Relaxed structures from a DFT study of a Si vacancy near the interface of HfO2/SiO2 on Si0.75Ge0.25(001) strained to Si

They can include metastable forms and reference structures, such as a clean host or a free molecule. Learned potentials proposed many of the starting structures, and made any amorphous part.

A periodic cell (Ge22H4Hf33O130Si99, charge -1, net moment 1 μB), relaxed in HSE06:
288
Lattice="10.8885 0 0 0 10.8885 0 1.0626 -0.3853 38.1647" pbc="T T T"
O 2.803 2.797 0.079
O 8.367 8.07 0.134
Si 4.018 9.319 0.232
Si 9.456 9.271 0.243
Si 4.041 3.847 0.254
Si 1.947 7.019 0.318
Si 1.599 1.74 0.356
Si 7.207 6.983 0.446
Si 7.551 1.85 0.478
Si 9.186 3.607 0.513
Ge 2.878 0.038 1.529
Si 0.242 8.154 1.549
Si 5.696 2.744 1.612
Ge 5.573 8.221 1.636
Si 8.443 0.06 1.659
Si 3.068 5.5 1.673
Ge 0.06 2.722 1.819
Ge 8.289 5.377 1.789
Si 4.567 1.105 2.896
Ge 1.617 4.137 3.028
Si 9.751 6.847 2.983
Si 1.565 9.527 2.994
Ge 6.667 9.952 2.994
Si 4.343 6.822 3.129
Si 9.715 1.267 3.21
Si 6.912 4.041 3.172
Ge 8.236 8.324 4.342
Ge 3.11 2.561 4.351
Si 3.005 8.277 4.419
Si 8.228 2.584 4.5
Si 0.189 5.494 4.455
Si 5.649 5.455 4.522
Si 0.257 10.83 4.472
Ge 6.658 1.046 5.659
Si 1.603 6.866 5.721
Si 1.619 1.333 5.799
Si 4.307 4.04 5.808
Si 9.686 4.038 5.752
Si 7.022 6.846 5.824
Si 9.714 9.532 5.78
Si 4.455 9.691 5.775
Ge 8.33 0.019 7.144
Si 0.216 2.72 7.13
Si 5.636 2.659 7.133
Ge 2.914 5.454 7.131
Si 8.402 5.455 7.145
Ge 11.066 8.126 7.14
Si 3.002 0.027 7.171
Si 5.653 8.206 7.18
Si 9.743 1.36 8.51
Si 1.54 4.093 8.527
Ge 6.973 4.074 8.49
Si 4.317 6.802 8.528
Ge 1.572 9.553 8.519
Si 4.305 1.399 8.576
Si 9.722 6.777 8.578
Si 7.035 9.513 8.575
Si 5.695 0.022 9.912
Si 11.036 -0.013 9.892
Ge 8.359 2.694 9.923
Si 2.941 2.789 9.893
Si 5.63 5.44 9.916
Si 11.096 5.434 9.931
Ge 2.957 8.156 9.937
Si 8.369 8.156 9.943
Si 1.55 1.379 11.113
Si 4.306 4.104 11.344
Si 9.699 4.103 11.265
Si 1.56 6.792 11.314
Si 6.98 6.799 11.264
Si 9.701 9.528 11.338
Si 4.374 9.552 11.261
Si 7.004 1.331 11.378
Ge 2.96 0.093 12.49
Ge 11.05 2.64 12.525
Si 5.659 2.717 12.742
Si 2.979 5.525 12.69
Ge 8.33 5.46 12.677
Ge 5.68 8.173 12.721
Si 11.096 8.166 12.668
Si 8.338 -0.039 12.778
Ge 1.56 4.057 13.863
Si 1.647 9.579 13.86
Si 4.288 1.318 14.059
Si 9.764 1.303 14.052
Si 6.981 4.087 14.14
Si 9.738 6.835 14.062
Si 4.239 6.9 14.174
Ge 7.034 9.504 14.323
Si 2.637 2.485 15.211
Si 10.907 5.191 15.208
Si 0.548 0.164 15.276
Si 8.702 2.954 15.3
Si 3.262 8.76 15.334
Si 5.846 5.745 15.43
Si 5.057 10.402 15.374
Si 8.249 7.818 15.611
O 1.568 1.36 15.724
O 9.805 4.085 15.782
O 7.064 6.735 15.886
H 0.774 5.793 16.327
O 3.052 3.28 16.57
O 8.164 2.194 16.651
O 11.194 10.241 16.693
H 5.299 -0.062 16.784
O 2.484 8.649 16.816
O 5.134 5.38 16.858
O 8.896 8.058 17.116
Si 1.28 9.359 17.657
Si 7.863 2.706 18.148
Si 2.587 3.371 18.107
O 6.471 3.526 18.081
O 1.069 3.975 18.24
O 10.042 5.91 18.178
Si 5.313 4.636 18.264
Si 9.793 7.499 18.348
O 11.223 8.25 18.364
O 9.223 3.467 18.641
O 2.663 1.902 18.752
O 3.824 4.206 18.776
Si 10.502 4.482 18.801
O 1.955 10.258 18.829
O 7.482 1.485 19.116
O 5.933 5.561 19.448
Si 2.049 0.746 19.672
O 9.025 7.748 19.791
O 11.433 1.249 20.05
O 6.654 10.072 20.139
Si 7.523 0.543 20.409
O 10.709 4.704 20.38
O 9.11 0.241 20.634
O 2.907 0.572 21.027
Si 6.365 5.18 20.96
Si 10.38 1.018 21.223
O 7.806 4.529 21.255
Si 9.189 7.978 21.385
Hf 5.986 8.788 21.453
O 5.26 4.159 21.599
O 6.357 6.65 21.665
O 7.049 1.211 21.794
O 3.231 5.761 21.837
O 10.34 8.939 21.799
Hf 9.7 4.454 21.984
O 4.141 8.227 22.048
O 10.022 2.402 22.066
O 9.305 6.564 22.232
O 7.837 8.544 22.198
O 2.836 3.148 22.336
O 1.546 7.707 22.32
Si 3.87 4.37 22.358
O 11.042 0.274 22.503
Si 3.005 7.19 22.539
O 5.41 10.248 22.74
Hf 3.118 1.034 22.931
O 11.261 4.798 23.316
Hf 0.689 9.235 23.302
Hf 7.563 6.625 23.484
O 2.588 9.958 23.451
Hf 6.566 0.844 23.683
O 4.874 1.927 23.735
O 1.574 1.818 23.888
O 3.825 4.599 24.013
O 6.455 5.003 23.991
Hf 10.425 1.541 24.117
O 8.839 4.86 24.112
O 8.393 1.977 24.167
O 3.337 7.21 24.211
O 5.868 7.601 24.212
Hf 1.83 3.828 24.343
Hf 4.435 9.191 24.292
O 11.448 7.826 24.83
Hf 10.409 6.03 24.893
O 8.711 7.433 24.945
O 10.629 10.609 24.902
O 6.209 10.151 25.059
O 3.702 0.324 25.24
Hf 7.484 3.603 25.18
Hf 5.029 5.913 25.156
O 10.992 3.058 25.426
O 1.361 5.481 25.619
O 6.56 1.674 25.688
Hf 4.523 2.179 25.872
O 2.702 3.002 26.057
O 5.57 4.002 26.096
Hf 2.144 7.311 26.178
O 3.697 8.768 26.192
O 6.683 6.264 26.495
O 3.74 6.02 26.672
O 8.597 9.761 26.686
O 9.775 5.994 26.769
Hf 6.814 -0.249 26.921
Hf 8.289 7.574 26.948
O 1.449 0.765 27.023
O 1.272 9.115 27.042
Hf 10.517 10.42 26.959
O 7.973 3.749 27.074
Hf 3.01 10.462 27.084
O 9.92 1.448 27.212
Hf 0.928 2.703 27.33
O 4.684 0.891 27.514
O 6.491 8.823 27.732
Hf 6.5 4.913 28.064
O 1.934 6.896 28.232
O 9.964 7.93 28.184
O 7.25 1.136 28.346
O 10.376 3.91 28.362
Hf 8.863 2.494 28.548
O 2.232 3.78 28.483
O 4.899 3.677 28.635
Hf 3.369 5.462 28.66
O 8.014 6.17 28.706
Hf 9.947 5.853 28.916
O 5.206 6.393 29.01
O 2.766 9.711 29.047
O 10.613 10.321 29.035
Hf 0.822 8.502 29.148
Hf 5.585 1.877 29.373
O 0.914 1.863 29.518
O 7.29 3.463 29.574
Hf 5.751 8.331 29.564
O 5.397 10.485 29.822
O 3.718 1.505 30.059
O 11.056 6.929 30.273
O 9.264 1.869 30.429
Hf 2.346 2.967 30.369
O 2.886 5.098 30.539
O 7.361 8.197 30.542
Hf 10.885 0.479 30.749
Hf 3.603 10.363 30.701
O 9.532 4.65 30.908
O 4.404 8.482 31.071
O 0.889 9.35 31.052
O 5.84 2.499 31.406
Hf 7.918 3.241 31.57
O 1.934 0.837 31.763
O 1.049 3.683 31.82
Si 10.571 4.494 32.127
Si 7.701 8.394 32.108
O 3.496 3.379 32.227
O 7.062 4.92 32.254
Hf 11.151 7.865 32.327
O 9.868 0.087 32.431
O 2.388 7.209 32.43
O 9.162 7.835 32.353
O 7.458 9.941 32.475
Hf 2.506 5.181 32.629
Si 4.817 2.592 32.68
O 7.802 1.692 32.774
O 11.231 5.809 32.772
O 6.499 7.582 32.929
O 3.195 9.831 32.873
O 4.24 1.104 33.02
Si 8.4 0.237 33.084
O 4.721 5.946 33.111
Si 2.729 0.468 33.159
O 9.756 3.588 33.229
Hf 4.039 7.943 33.155
Si 6.369 5.932 33.27
O 5.419 3.296 34.015
O 11.157 8.715 34.109
O 1.904 0.782 34.467
O 2.416 5.186 34.579
O 8.253 0.058 34.7
O 7.171 5.833 34.681
Si 9.971 3.429 34.897
O 3.4 7.574 34.992
O 11.494 2.874 35.228
O 8.772 2.496 35.391
O 9.613 4.902 35.436
O 9.238 7.455 35.407
O 3.477 2.516 35.477
Si 1.943 1.948 35.61
Si 5.102 2.772 35.55
Si 2.411 6.42 35.625
Si 10.729 8.135 35.551
Si 7.799 1.23 35.717
O 6.186 1.543 35.655
Si 8.469 6.052 35.652
O 11.8 6.973 35.871
O 5.44 3.754 36.799
O 10.788 9.198 36.799
O 1.856 1.253 37.059
O 2.772 5.814 37.086
O 7.855 5.984 37.144
O 8.146 0.788 37.21
H 5.719 9.481 37.167
H 10.765 3.687 37.374
O 3.947 7.853 37.938

A periodic cell (Ge22H4Hf33O130Si99, charge -2), relaxed in HSE06:
288
Lattice="10.8885 0 0 0 10.8885 0 1.0626 -0.3853 38.1647" pbc="T T T"
O 2.828 2.771 0.05
O 8.351 8.092 0.115
Si 4.053 3.834 0.27
Si 1.943 7.014 0.338
Si 4.015 9.308 0.252
Si 9.446 9.286 0.262
Si 1.614 1.728 0.362
Si 7.555 1.854 0.5
Si 9.189 3.612 0.52
Si 7.195 7.007 0.462
Ge 2.881 0.028 1.549
Si 5.699 2.729 1.638
Si 0.233 8.158 1.555
Si 8.428 0.063 1.69
Si 3.073 5.49 1.677
Ge 5.573 8.243 1.676
Ge 0.076 2.725 1.809
Ge 8.285 5.391 1.782
Si 4.59 1.067 2.931
Ge 1.627 4.127 3.039
Si 9.741 6.856 2.992
Si 1.562 9.509 3.008
Si 4.329 6.82 3.14
Ge 6.625 10.01 3.064
Si 9.726 1.288 3.212
Si 6.932 4.046 3.178
Ge 3.118 2.542 4.365
Si 2.975 8.245 4.449
Ge 8.222 8.331 4.361
Si 8.285 2.637 4.52
Si 0.191 5.494 4.454
Si 5.651 5.454 4.518
Si 0.255 10.831 4.468
Ge 6.712 1.078 5.543
Si 4.468 9.696 5.64
Si 1.588 6.844 5.721
Si 1.626 1.311 5.809
Si 4.319 4.031 5.807
Si 9.714 4.062 5.755
Si 7.005 6.849 5.835
Si 9.715 9.536 5.785
Si 3.025 -0.039 7.124
Ge 8.316 0.043 7.114
Si 5.67 2.631 7.09
Si 0.223 2.711 7.128
Ge 2.917 5.443 7.129
Si 8.399 5.457 7.144
Ge 11.065 8.121 7.14
Si 5.593 8.221 7.137
Si 9.741 1.348 8.501
Si 4.312 1.371 8.523
Si 1.547 4.081 8.524
Ge 6.965 4.061 8.474
Si 4.325 6.797 8.519
Si 7.013 9.51 8.527
Ge 1.573 9.558 8.51
Si 9.716 6.777 8.575
Si 5.693 0.014 9.889
Si 11.032 -0.023 9.886
Ge 8.357 2.688 9.91
Si 2.957 2.764 9.865
Si 5.627 5.427 9.906
Si 11.097 5.428 9.921
Ge 2.953 8.146 9.923
Si 8.352 8.164 9.918
Si 1.556 1.369 11.098
Si 6.977 6.796 11.247
Si 4.372 9.546 11.244
Si 4.307 4.087 11.33
Si 9.698 4.095 11.253
Si 1.559 6.786 11.306
Si 9.69 9.524 11.327
Si 7 1.321 11.363
Ge 2.961 0.084 12.481
Ge 11.055 2.635 12.509
Si 5.659 2.705 12.733
Si 2.979 5.511 12.676
Ge 8.33 5.458 12.662
Ge 5.678 8.168 12.709
Si 11.089 8.161 12.656
Si 8.333 -0.043 12.771
Ge 1.56 4.05 13.857
Si 1.643 9.573 13.852
Si 9.765 1.3 14.04
Si 4.289 1.307 14.054
Si 6.981 4.082 14.127
Si 9.735 6.83 14.055
Si 4.238 6.891 14.161
Ge 7.028 9.499 14.316
Si 2.637 2.476 15.201
Si 10.904 5.185 15.198
Si 0.548 0.162 15.267
Si 8.704 2.953 15.288
Si 3.258 8.749 15.323
Si 5.85 5.74 15.417
Si 5.051 10.39 15.372
Si 8.244 7.814 15.601
O 1.569 1.355 15.732
O 9.804 4.082 15.789
O 7.064 6.727 15.894
H 0.766 5.786 16.323
O 8.164 2.196 16.649
O 3.057 3.27 16.568
O 11.193 10.243 16.693
H 5.281 -0.085 16.79
O 2.483 8.644 16.817
O 5.139 5.372 16.853
O 8.892 8.054 17.116
Si 1.28 9.358 17.648
Si 7.869 2.705 18.142
Si 2.592 3.367 18.099
O 6.476 3.525 18.099
O 1.075 3.972 18.244
O 10.044 5.91 18.188
Si 5.315 4.634 18.258
Si 9.792 7.501 18.341
O 11.221 8.254 18.368
O 9.228 3.463 18.648
O 2.666 1.903 18.76
O 3.827 4.202 18.775
Si 10.506 4.48 18.796
O 1.953 10.254 18.83
O 7.494 1.483 19.116
O 5.928 5.563 19.448
Si 2.048 0.743 19.667
O 9.028 7.751 19.792
O 11.433 1.247 20.053
O 6.656 10.075 20.145
Si 7.526 0.546 20.41
O 10.713 4.699 20.381
O 9.11 0.238 20.65
O 2.903 0.571 21.029
Si 6.364 5.18 20.956
Si 10.383 1.018 21.226
O 7.805 4.533 21.261
Si 9.191 7.978 21.384
Hf 5.987 8.786 21.451
O 5.26 4.161 21.603
O 6.355 6.65 21.667
O 7.046 1.215 21.794
O 3.231 5.763 21.841
O 10.337 8.939 21.811
Hf 9.703 4.455 21.979
O 10.025 2.402 22.072
O 4.142 8.229 22.052
O 9.309 6.564 22.234
O 7.837 8.54 22.199
O 2.835 3.151 22.339
O 1.547 7.709 22.326
Si 3.87 4.372 22.36
O 11.048 0.276 22.507
Si 3.006 7.192 22.543
O 5.416 10.245 22.742
Hf 3.116 1.036 22.928
O 11.261 4.798 23.319
Hf 0.69 9.238 23.308
Hf 7.565 6.623 23.483
O 2.591 9.96 23.455
Hf 6.566 0.846 23.683
O 4.873 1.925 23.735
O 1.576 1.821 23.892
O 3.826 4.601 24.015
O 6.456 5.003 23.994
Hf 10.427 1.544 24.12
O 8.84 4.862 24.118
O 8.395 1.977 24.17
O 3.339 7.212 24.214
O 5.869 7.601 24.215
Hf 1.83 3.829 24.347
Hf 4.438 9.193 24.295
O 11.449 7.829 24.835
Hf 10.409 6.032 24.895
O 8.71 7.434 24.946
O 10.63 10.612 24.906
O 6.211 10.154 25.061
O 3.704 0.324 25.245
Hf 7.485 3.604 25.183
Hf 5.031 5.914 25.16
O 10.995 3.058 25.431
O 1.362 5.484 25.621
O 6.56 1.676 25.688
Hf 4.523 2.178 25.873
O 2.704 3.004 26.061
O 5.57 4.003 26.098
Hf 2.146 7.313 26.183
O 3.699 8.77 26.196
O 6.684 6.267 26.498
O 3.741 6.021 26.674
O 8.598 9.765 26.69
O 9.777 5.999 26.771
Hf 6.814 -0.244 26.925
O 1.451 0.766 27.025
Hf 8.292 7.576 26.951
O 1.275 9.118 27.046
Hf 10.519 10.422 26.965
O 7.975 3.754 27.075
Hf 3.012 10.463 27.09
O 9.921 1.45 27.217
Hf 0.931 2.704 27.339
O 4.688 0.893 27.515
O 6.489 8.829 27.735
Hf 6.504 4.917 28.069
O 1.941 6.903 28.236
O 9.966 7.936 28.186
O 7.253 1.143 28.348
O 10.379 3.915 28.362
O 2.235 3.785 28.486
Hf 8.866 2.499 28.555
O 4.904 3.684 28.639
Hf 3.374 5.465 28.667
O 8.016 6.177 28.708
Hf 9.949 5.856 28.924
O 5.21 6.399 29.012
O 10.616 10.325 29.038
O 2.769 9.72 29.054
Hf 0.824 8.506 29.156
Hf 5.589 1.883 29.383
O 0.916 1.869 29.515
O 7.296 3.471 29.577
Hf 5.751 8.338 29.57
O 5.404 10.498 29.829
O 3.719 1.514 30.055
O 11.062 6.929 30.27
O 9.271 1.876 30.43
Hf 2.346 2.974 30.377
O 2.888 5.101 30.541
O 7.362 8.203 30.544
Hf 3.609 10.373 30.71
Hf 10.889 0.483 30.755
O 9.537 4.658 30.907
O 4.405 8.491 31.071
O 0.884 9.353 31.057
O 5.839 2.509 31.407
Hf 7.922 3.251 31.581
O 1.936 0.843 31.759
O 1.048 3.688 31.823
Si 10.57 4.502 32.132
Si 7.704 8.397 32.112
O 3.497 3.384 32.229
O 7.058 4.929 32.251
O 9.165 7.834 32.346
Hf 11.154 7.874 32.347
O 9.869 0.094 32.432
O 2.39 7.215 32.432
O 7.464 9.944 32.477
Hf 2.509 5.187 32.643
Si 4.819 2.597 32.687
O 7.802 1.692 32.764
O 11.234 5.816 32.773
O 6.499 7.587 32.929
O 3.191 9.836 32.872
O 4.241 1.103 33.001
Si 8.402 0.242 33.092
O 4.72 5.953 33.112
Si 2.727 0.475 33.161
O 9.748 3.6 33.229
Hf 4.037 7.949 33.172
Si 6.369 5.937 33.277
O 5.424 3.297 34.018
O 11.148 8.731 34.114
O 1.9 0.794 34.461
O 2.416 5.199 34.582
O 8.254 0.065 34.703
O 7.171 5.839 34.681
Si 9.967 3.438 34.91
O 3.395 7.578 34.994
O 11.495 2.882 35.217
O 8.764 2.501 35.378
O 9.605 4.913 35.436
O 9.234 7.464 35.395
O 3.477 2.524 35.457
O 6.185 1.538 35.646
Si 1.944 1.955 35.616
Si 5.104 2.773 35.563
Si 2.404 6.427 35.642
Si 10.719 8.15 35.565
Si 7.799 1.234 35.731
Si 8.463 6.065 35.667
O 11.793 6.981 35.855
O 5.45 3.754 36.802
O 10.785 9.21 36.803
O 1.865 1.251 37.053
O 2.757 5.815 37.093
O 7.842 6.007 37.148
O 8.153 0.799 37.216
H 5.713 9.468 37.181
H 10.749 3.675 37.365
O 3.949 7.838 37.937

A periodic cell (Ge22H4Hf33O130Si99, charge -2), relaxed in HSE06:
288
Lattice="10.8885 0 0 0 10.8885 0 1.0626 -0.3853 38.1647" pbc="T T T"
O 2.837 2.763 0.044
O 8.419 8.066 0.085
Si 1.591 1.749 0.339
Si 4.038 3.858 0.252
Si 1.958 7.056 0.344
Si 4.097 9.302 0.311
Si 9.413 9.359 0.268
Si 7.557 1.77 0.536
Si 9.132 3.598 0.516
Si 7.168 7.119 0.502
Ge 2.845 0.03 1.5
Si 0.214 8.187 1.533
Si 5.697 2.754 1.591
Si 3.077 5.506 1.658
Ge 0.049 2.734 1.783
Ge 8.264 5.421 1.754
Si 8.257 10.823 1.782
Ge 5.708 8.488 1.875
Si 4.437 1.213 2.864
Ge 1.569 4.181 2.981
Si 4.405 6.825 3.048
Si 9.703 6.901 2.975
Si 1.556 9.51 2.981
Si 9.724 1.2 3.095
Si 6.927 4.052 3.146
Ge 6.015 10.397 3.962
Ge 3.022 2.632 4.309
Si 2.946 8.14 4.347
Ge 8.179 8.394 4.335
Si 8.372 2.638 4.397
Si 0.156 5.508 4.407
Si 0.249 10.814 4.443
Si 5.671 5.467 4.493
Si 7.014 1.169 5.599
Si 4.309 4.042 5.731
Si 9.746 4.037 5.741
Si 1.588 6.795 5.713
Si 4.403 9.465 5.666
Si 1.629 1.308 5.755
Si 7.091 6.804 5.808
Si 9.767 9.457 5.76
Ge 5.669 2.582 7.017
Si 3.049 -0.034 7.065
Ge 8.41 -0.033 7.112
Si 0.252 2.681 7.113
Ge 2.939 5.409 7.113
Si 8.435 5.41 7.138
Ge 0.222 8.088 7.141
Si 5.673 8.117 7.149
Si 4.332 1.306 8.517
Si 9.785 1.324 8.497
Si 1.574 4.049 8.511
Ge 7.022 4.016 8.462
Si 4.342 6.746 8.519
Ge 1.637 9.515 8.478
Si 7.041 9.482 8.515
Si 9.754 6.739 8.564
Si 2.987 2.729 9.846
Si 11.091 -0.057 9.859
Si 5.724 -0.027 9.887
Ge 8.393 2.643 9.913
Si 5.664 5.378 9.887
Si 11.128 5.394 9.916
Ge 2.997 8.116 9.921
Si 8.389 8.13 9.901
Si 1.592 1.338 11.09
Si 9.732 4.062 11.248
Si 7.01 6.761 11.229
Si 4.408 9.508 11.248
Si 4.34 4.049 11.315
Si 1.591 6.755 11.296
Si 9.735 9.491 11.303
Si 7.032 1.285 11.358
Ge 2.994 0.053 12.476
Ge 11.089 2.602 12.503
Si 11.123 8.129 12.647
Si 5.69 2.674 12.725
Ge 8.361 5.428 12.652
Si 3.013 5.48 12.663
Ge 5.715 8.127 12.702
Si 8.373 -0.081 12.755
Ge 1.592 4.022 13.847
Si 1.671 9.545 13.845
Si 4.318 1.282 14.05
Si 9.792 1.269 14.032
Si 9.765 6.802 14.045
Si 7.008 4.056 14.12
Si 4.267 6.862 14.154
Ge 7.066 9.463 14.302
Si 2.665 2.453 15.199
Si 10.934 5.157 15.187
Si 0.575 0.134 15.259
Si 8.73 2.924 15.283
Si 3.287 8.726 15.319
Si 5.876 5.715 15.415
Si 5.088 10.36 15.355
Si 8.276 7.784 15.595
O 1.597 1.328 15.717
O 9.834 4.051 15.771
O 7.097 6.696 15.885
H 0.794 5.756 16.314
O 8.191 2.174 16.645
O 3.071 3.249 16.566
O 11.22 10.218 16.684
H 5.329 -0.116 16.771
O 5.155 5.36 16.847
O 2.516 8.634 16.814
O 8.921 8.037 17.106
Si 1.308 9.342 17.648
Si 7.889 2.693 18.136
Si 2.608 3.351 18.1
O 6.5 3.518 18.072
O 1.093 3.962 18.246
O 10.065 5.896 18.179
Si 5.335 4.62 18.253
Si 9.817 7.487 18.339
O 11.25 8.233 18.359
O 9.247 3.452 18.638
O 2.676 1.887 18.759
O 3.848 4.184 18.767
Si 10.524 4.469 18.799
O 1.97 10.243 18.831
O 7.501 1.479 19.114
O 5.946 5.547 19.442
Si 2.057 0.731 19.674
O 9.05 7.746 19.784
O 11.439 1.233 20.051
O 6.657 10.077 20.145
Si 7.528 0.546 20.413
O 10.72 4.693 20.381
O 9.113 0.241 20.651
O 2.908 0.567 21.036
Si 6.37 5.18 20.959
Si 10.387 1.019 21.229
O 7.81 4.532 21.262
Si 9.2 7.981 21.378
Hf 5.988 8.792 21.459
O 5.261 4.167 21.605
O 6.36 6.654 21.659
O 7.048 1.22 21.793
O 3.233 5.769 21.841
O 10.345 8.945 21.803
Hf 9.708 4.459 21.985
O 4.14 8.235 22.035
O 10.031 2.406 22.068
O 9.313 6.568 22.227
O 7.846 8.544 22.189
O 2.838 3.155 22.339
O 1.547 7.712 22.328
Si 3.871 4.377 22.363
O 11.05 0.281 22.512
Si 3.009 7.2 22.541
O 5.417 10.254 22.746
Hf 3.117 1.044 22.94
O 11.263 4.807 23.321
Hf 0.691 9.242 23.309
Hf 7.57 6.635 23.481
O 2.591 9.963 23.456
Hf 6.567 0.857 23.686
O 4.876 1.938 23.734
O 1.574 1.831 23.895
O 3.826 4.61 24.017
O 6.457 5.018 23.992
Hf 10.427 1.552 24.126
O 8.842 4.872 24.116
O 8.395 1.99 24.167
O 3.344 7.224 24.212
O 5.872 7.617 24.202
Hf 4.438 9.206 24.3
Hf 1.83 3.84 24.354
O 11.449 7.838 24.837
Hf 10.408 6.042 24.902
O 8.71 7.446 24.944
O 10.627 10.621 24.908
O 6.206 10.17 25.067
O 3.697 0.342 25.237
Hf 7.483 3.617 25.185
Hf 5.031 5.929 25.159
O 10.992 3.07 25.433
O 1.362 5.496 25.625
O 6.561 1.692 25.687
Hf 4.522 2.195 25.874
O 2.703 3.016 26.065
O 5.569 4.018 26.092
Hf 2.146 7.326 26.189
O 3.696 8.786 26.196
O 6.679 6.288 26.495
O 3.742 6.036 26.674
O 8.591 9.782 26.69
O 9.774 6.016 26.774
Hf 6.808 -0.225 26.932
O 1.444 0.782 27.024
Hf 8.289 7.595 26.953
O 1.272 9.134 27.045
Hf 10.512 10.438 26.971
O 7.97 3.774 27.075
Hf 3.004 10.48 27.09
O 9.913 1.467 27.22
Hf 0.925 2.72 27.349
O 4.683 0.908 27.51
O 6.483 8.849 27.738
Hf 6.5 4.939 28.07
O 1.943 6.922 28.237
O 9.962 7.955 28.184
O 7.245 1.166 28.35
O 10.371 3.935 28.367
O 2.229 3.801 28.49
Hf 8.86 2.518 28.561
O 4.9 3.706 28.632
Hf 3.371 5.479 28.672
O 8.011 6.202 28.707
Hf 9.943 5.875 28.931
O 5.205 6.419 29.015
O 10.608 10.343 29.039
O 2.764 9.744 29.052
Hf 0.819 8.524 29.16
Hf 5.581 1.906 29.387
O 0.903 1.89 29.51
O 7.291 3.499 29.579
Hf 5.739 8.36 29.573
O 5.396 10.527 29.829
O 3.709 1.543 30.05
O 11.058 6.948 30.268
O 9.263 1.899 30.433
Hf 2.327 2.995 30.387
O 2.876 5.119 30.543
O 7.347 8.222 30.547
Hf 3.601 10.402 30.71
Hf 10.876 0.504 30.757
O 9.527 4.683 30.919
O 4.395 8.522 31.073
O 0.874 9.377 31.057
O 5.828 2.539 31.405
Hf 7.91 3.285 31.59
O 1.924 0.875 31.747
O 1.029 3.711 31.836
Si 7.693 8.422 32.114
O 3.483 3.408 32.235
Si 10.556 4.531 32.151
O 7.045 4.958 32.269
O 9.155 7.86 32.339
O 9.858 0.118 32.433
O 2.382 7.241 32.43
Hf 11.143 7.903 32.359
O 7.455 9.972 32.468
Si 4.807 2.621 32.685
Hf 2.498 5.216 32.652
O 7.795 1.72 32.761
O 11.227 5.847 32.78
O 6.489 7.615 32.936
O 3.167 9.865 32.867
O 4.229 1.123 32.988
Si 8.39 0.268 33.094
O 4.706 5.984 33.12
Si 2.71 0.506 33.153
Hf 4.024 7.98 33.176
O 9.723 3.652 33.256
Si 6.355 5.968 33.295
O 5.419 3.312 34.014
O 11.128 8.756 34.118
O 1.873 0.842 34.441
O 2.407 5.238 34.588
O 8.232 0.086 34.7
O 7.138 5.872 34.706
Si 9.938 3.479 34.941
O 3.373 7.624 34.994
O 11.478 2.933 35.22
O 8.756 2.509 35.393
O 3.463 2.554 35.445
O 9.21 7.493 35.391
O 9.546 4.937 35.494
Si 1.924 1.996 35.604
Si 5.092 2.794 35.56
Si 2.386 6.47 35.645
Si 10.694 8.181 35.576
Si 7.789 1.244 35.749
O 6.175 1.562 35.66
Si 8.42 6.114 35.711
O 11.771 7.009 35.853
O 5.428 3.788 36.79
O 10.764 9.256 36.795
O 1.851 1.278 37.032
O 2.759 5.871 37.093
O 8.143 0.782 37.223
O 7.776 6.116 37.185
H 5.772 9.481 37.236
H 10.704 3.631 37.356
O 4.013 7.851 37.98
